{"formula": "c-Si", "case": "defect pair of substitutional Al and substitutional Au, net spin 1 μB at charge +1 and 2 μB at charge 0", "xc": "DD-r2SCAN", "remark": "the spin is unsure; such values missed their lab check", "vertical emission energy for recombination of a conduction band electron with the defect in charge state +1 [eV]": 0.94, "vertical photoionisation energy for electron release from charge state 0 [eV]": 1.06, "vertical emission energy for radiative hole capture at charge state 0 [eV]": 0.09, "vertical photoionization energy for hole emission from charge state +1 [eV]": 0.20}
{"formula": "an isolated pair of neutral Co and Bi atoms", "case": "lowest electronic state found, relative to the separate atoms", "xc": "scalar-relativistic Hartree-Fock", "remark": "not checked against measurements", "interaction potential at an internuclear distance of 0.35 Å [eV]": 7961.2, "interaction potential at an internuclear distance of 0.4 Å [eV]": 5456.7, "interaction potential at an internuclear distance of 0.45 Å [eV]": 3868.7, "interaction potential at an internuclear distance of 0.5 Å [eV]": 2797.2, "interaction potential at an internuclear distance of 0.6 Å [eV]": 1492.0, "interaction potential at an internuclear distance of 0.7 Å [eV]": 837.7}
{"formula": "a-SiO₂ terminated by OH at an areal density of 4.1 nm⁻²", "case": "band of the antisymmetric deformation of CH3 bonded to Si (4 modes per cell) at the reacting site after the step O-H* + SiMe3(NMe2) → O-SiMe2(NMe2)* + CH4, 1.5 nm² cell", "xc": "PBEsol", "remark": "not checked against measurements; one small patch, and a learned potential made the glass; the product may have lower forms", "IR intensity per cell with the field normal to the surface [km/mol]": 10}
{"formula": "O vacancy occupied by a single H atom in amorphous In-Ga-Zn-O (In:Ga:Zn = 4:2:3)", "case": "charge +1, with H bonded to In at 1.83 Å, In at 2.16 Å, and 2.43 Å from the nearest O", "xc": "r²SCAN", "remark": "a learned potential made the glass; this method's wavenumbers just missed their lab check", "largest harmonic wavenumber of the hydrogen vibrations [cm-1]": 1505, "Bader charge of the hydrogen atom [e]": -0.45}
{"formula": "amorphous InGaZnO₄ generated with a cooling rate of 270 K/ps", "case": "In atom (bonded to 5 O; 2.71 Å from the defect) at an O vacancy holding two H (charge +2; as one H on metal and a hydroxyl; the missing O was bonded to 2 In, 1 Ga and 1 Zn; nearest metals Ga at 1.7 Å, Zn at 2.2 Å, In at 2.3 Å, In at 2.3 Å and In at 3.7 Å)", "xc": "r²SCAN", "remark": "not checked against measurements; a learned potential made the glass; without the cell's charged background, about 0.2 eV higher per unit of positive charge; with the core hole its sign may differ", "In 1s XPS binding energy shift (initial-state approximation) referenced to the mean of all In sites in the defect-free film [eV]": 0.30, "defect-induced initial-state shift in the In 1s binding energy of the same atom [eV]": 0.36}
{"formula": "gas-phase dissociative ionization e⁻ + VO(OMe)3 → VO(OMe)2 + OCH3⁺ (rearranged) + 2 e⁻", "xc": "r2SCAN-D4//ωB97X-D3(BJ)", "remark": "not checked against measurements", "thermochemical onset at 0 K [eV]": 11.25}
{"formula": "appearance of F⁺ from gaseous BF(OH) under electron impact (co-products: B(OH) + 2 e⁻)", "xc": "B2GP-PLYP-D3(BJ)//ωB97X-D3(BJ)", "remark": "not checked against measurements", "thermochemical onset at 0 K [eV]": 22.51}
{"formula": "electron-impact ion-pair formation from gas-phase GeCl(NH₂)₃ yielding GeCl(NH₂)₂⁺ and NH₂⁻", "xc": "ωB97M-V//ωB97X-D3(BJ)", "remark": "not checked against measurements", "thermochemical onset at 0 K [eV]": 9.84}
{"formula": "LiNbO₃", "sg": "R3c", "case": "LiNbO3-type structure, in tension along [10-10], other stresses relaxed", "xc": "HSE06 on r2SCAN geometries", "remark": "on a coarse k-mesh that may miss the band edges", "energy gap Eg at the strain of maximum r2SCAN stress [eV]": 4.52}
{"formula": "amorphous InGaZnO_x (In/Ga/Zn molar ratio 2/1/1)", "case": "In atom (with a share of the trapped electrons; neighbours O at 2.16, 2.18, 2.22 and 2.26 Å; nearest metal In at 2.80 Å; 3.87 Å from the defect) at interstitial H (charge -1; as a hydroxyl; nearest metals In at 2.6 Å, In at 2.7 Å, Zn at 2.8 Å, Ga at 2.8 Å and Zn at 3.2 Å)", "xc": "LAK ΔSCF on r2SCAN geometries", "remark": "not checked against measurements; a learned potential made the glass; it may ionize in a larger cell; metals trap two of the electrons, and in HSE06 such forms are almost never as stable as charge +1; without the cell's charged background, about 0.2 eV higher per unit of positive charge", "indium 3d core-level binding energy minus its mean value in the film without defects [eV]": -0.74}
{"formula": "the gas-phase abstraction GeH4 + Cl → GeH3 + HCl", "xc": "r2SCAN-D4//ωB97X-D3(BJ)", "ΔHr(T = 298 K) [kJ/mol]": -81.5}
{"formula": "In-substituted wurtzite GaN (16.7% cation-site substitution)", "case": "(0001) film at -2% biaxial strain, one quasi-random Ga40In8N48 cell", "xc": "r2SCAN+rVV10", "mean Bader net atomic charge on gallium [e]": 1.67, "mean Bader net atomic charge on indium [e]": 1.57, "mean Bader net atomic charge on nitrogen [e]": -1.65}
{"formula": "unsupported 8-cation-layer (101) slab cleaved from ferroelectric o-ZrO₂ (Pca21)", "case": "polar axis c, with 1 NH3 taken up on each face per 37 Å² cell", "xc": "r2SCAN+rVV10", "remark": "not checked against measurements; it may have no barrier to the lower form; only metastable", "⟨d(M–NH₂)⟩ for NH₂ bound to 1 cation on the P− face [Å]": 2.05, "average net Bader charge of 1-fold cation-coordinated NH₂ at the negative polar surface [e]": -0.57, "mean cation–O bond length for 2-coordinate O on the negatively polarized surface [Å]": 1.96, "mean net atomic charge from Bader analysis for oxygen bonded to 2 cations on the face at the negative end of the polarisation [e]": -1.23, "mean cation–O bond length for 3-coordinate O on the negatively polarized surface [Å]": 2.13, "mean net atomic charge from Bader analysis for oxygen bonded to 3 cations on the face at the negative end of the polarisation [e]": -1.33}
{"formula": "clean NiAl(110) surface", "case": "surface Al atom (bonded to 6 Ni and 4 Al, and to F of the adsorbate; 0.1 Å above the adsorbate-free surface's top heavy atom; one of 2 alike) beside reacted XeF2 (split into Xe (with no bond to the surface) and 2 × F (on Al)), coverage 1.08 per nm²", "xc": "r2SCAN ΔSCF on r2SCAN+rVV10 geometries", "remark": "its lab check passed, but had no case like this; its calibration, in a metal, may not carry over; other products may be lower", "Al 2p3/2 XPS peak position on a Fermi-referenced binding-energy scale calibrated with one measured line [eV]": 72.94}
{"formula": "amorphous InGaZnO_x (In/Ga/Zn molar ratio 2/2/1)", "case": "O atom (bonded to 3 In and 1 Zn at 1.98 to 2.26 Å), defect-free, quenched sample 2", "xc": "r2SCAN with semicore states", "remark": "such values missed their lab check; a learned potential made the glass", "C_Q(¹⁷O) [MHz]": 2.85}
{"formula": "face-centered cubic Rh", "case": "Zn–vacancy pair moving on the Rh sublattice, path: the lowest for long-range travel", "xc": "PBEsol", "remark": "a rival form or path lies close; this method missed its lab check", "lowest principal component of the activation elastic dipole tensor, transition state minus the orientation average of the ground state (positive if the crystal expands) [eV]": -0.6, "middle principal value of the elastic dipole difference between the transition state and the orientational average of the ground state, positive for expansion [eV]": -0.1, "maximum eigenvalue of the elastic dipole difference P_saddle − ⟨Pgs⟩, with ⟨ ⟩ the average over orientations (positive = expansive) [eV]": 11.3}